With rVV10, we obtain for trigonal manganese disulphide (P-3m1) a lowest zone-center optical phonon frequency (negative if imaginary) of 245.2 1/cm. With hybrid DFT (HSE06), we obtain for tetragonal TaCoIr2 (I-4m2) an average DOS within approximately ±0.2 eV of the Fermi level of 0.516 states/eV per atom and an average v_F of 3.622 10⁵ m/s. Calculations on tetragonal Ag3H2F (I4/mmm) with SevenNet-0 (machine-learned potential) yield a formation enthalpy of -0.07 eV/atom. With DFT (PBEsol), we obtain for Mo3Ag (Immm) a Poisson's ratio (Voigt–Reuss–Hill average) of 0.353, a speed of sound (longitudinal, polycrystalline) of 5.627 km/s, a transverse sound velocity v_t of the polycrystalline aggregate of 2.685 km/s and a Debye temperature derived from elastic moduli of 359.4 K. Calculations on tetragonal TaRu2Al (I-4m2) with PBEsol+SOC yield an average DOS within approximately ±0.2 eV of the Fermi level of 0.552 states/eV per atom. With DFT (PBEsol), we obtain for monoclinic Rb2TeSOF4 (Cm) a formation enthalpy of -1.86 eV/atom. Calculations on tetragonal Hf4PtPd (P4/mmm) with DFT (r2SCAN) (remark: without LO-TO splitting) yield a highest Γ-point phonon frequency of 176 1/cm. With optB88-vdW, we obtain for GeBi2Te4 (R3m) (remark: doubtful) an electron band mass of 0.79 mₑ. With hybrid DFT (HSE06), we obtain for CoPt2Cu3 (Cmcm) (remark: doubtful) a cell volume per atom of 13.4 Å³/atom. With MS0, we obtain for 2-manganese tetraphosphide a formation enthalpy of -0.36 eV/atom. Calculations on Sr2InO3Cl (P4/nmm) with vdW-DF-C09 yield a formation enthalpy of -2.60 eV/atom. With TASK, we obtain for tetragonal In2GaF5 (I4mm) (+2% axial strain in the [110] direction) a computed E_gap of 4.36 eV. Calculations on rhombohedral Cs2K2SSe (R3m) with DFT (PBEsol) yield a static ε_r of 7.2. With hybrid DFT (HSE06), we obtain for monoclinic IrAg2In3 (P2/m) a computed E_gap of 0.00 eV. Calculations on AuAlS2 (Pccm) with PET-OMat-S+D3(BJ) (machine-learned potential) yield a bulk modulus B of 28 GPa. With DFT (PBEsol), we obtain for tetragonal ZnAl2SnN4 (I-42m) a bulk modulus B of 174 GPa. Calculations on orthorhombic Ba2AuCu (Amm2) with DFT (r2SCAN) yield an EPC constant λ of 0.385 and an electron MFP at 300 K of 5.539 nm. With SevenNet-0 (machine-learned potential), we obtain for tetragonal CoNi2 (I4/mmm) (+1% biaxial strain in (001), no Poisson relaxation) (remark: without LO-TO splitting) a highest Γ-point phonon frequency of 267 1/cm. Calculations on ε-bismuth sesquioxide (-3% equibiaxial strain in (100)) with DFT (PBEsol) yield a static ε_r of 23.3. In the lab, unstrained Bi2O3 (P21/c) shows a static permittivity of 18.2 (298 K, at 2 MHz). Calculations on hexagonal MoTaS2Se2 (P-6m2) with rVV10 (remark: without LO-TO splitting) yield a highest Γ-point phonon frequency of 377 1/cm. With DFT (r2SCAN), we obtain for trigonal CsRbZn2Sb2 (P-3m1) a computed E_gap of 0.86 eV. With DFT (r2SCAN), we obtain for hexagonal zirconium(IV) silicate (P6_3mc) a lowest zone-center optical phonon frequency (negative if imaginary) of 17.62 1/cm. With HISS, we obtain for Ti3Zn2Ga (P4/mmm) (+1.5% biaxial strain in the (001) plane) a cell volume per atom of 15.5 Å³/atom. With PET-OMAD-S (machine-learned potential), we obtain for tetragonal LaMgSi (I4_1md) a second-order elastic constant C44 of 30.25 GPa, a Poisson's ratio (Voigt–Reuss–Hill average) of 0.235, a speed of sound (longitudinal, polycrystalline) of 5.123 km/s, a transverse sound velocity v_t of the polycrystalline aggregate of 3.016 km/s and a Debye temperature derived from elastic moduli of 342.9 K. With hybrid DFT (HSE06), we obtain for trigonal KNaCu2Se2 (P-3m1) (-2% equibiaxial strain in (0001)) a computed smallest direct gap of 1.222 eV, a ΔE vs. the undeformed cell of 8.338 meV per atom and a mean in-plane stress (negative in compression) of -3.114 GPa. With hybrid DFT (HSE06), we obtain for orthorhombic Al5Sb3O3 (Pmm2) an average DOS within approximately ±0.4 eV of the Fermi level of 0.066 states/eV per atom. With DFT (PBEsol), we obtain for rhombohedral Li4ZnN2 (R-3m) a second-order elastic constant C13 of 27.66 GPa, a second-order elastic constant C33 of 229.5 GPa, a second-order elastic constant C44 of 38.73 GPa, a Poisson's ratio (Voigt–Reuss–Hill average) of 0.224, a speed of sound (longitudinal, polycrystalline) of 6.841 km/s and a transverse sound velocity v_t of the polycrystalline aggregate of 4.082 km/s. Calculations on cubic NaMgHgSb (F-43m) with hybrid DFT (HSE06) yield a computed smallest direct gap of 0.722 eV. Calculations on tetragonal SrCuGa3 (I4mm) with DFT (PBEsol) yield a cell volume per atom of 19.2 Å³/atom. With SG4, we obtain for rhombohedral Ca2Cu3Si (R-3m) (lattice parameters set to Ca2Ir3Si values) a computed E_gap of 0.00 eV. Calculations on tetragonal Y2HfP3 (I4/mmm) with HISS+SOC yield a cell volume per atom of 20.7 Å³/atom. With SevenNet-0+D3(BJ) (machine-learned potential), we obtain for tetragonal xenon(II) fluoride (I4/mmm) a cell volume per atom of 22.5 Å³/atom.